Simulation summary

compound & system & functional & remark & segregation energy at the preferred site with respect to the substitutional position in bulk Mo (negative = exothermic) [eV] \\
\hline
Ar at the Σ3 (112)[1-10] symmetric tilt grain boundary in bcc Mo & one solute atom per 0.73 nm² & RPBE & the same calculation in r2SCAN missed its lab check & -0.59 \\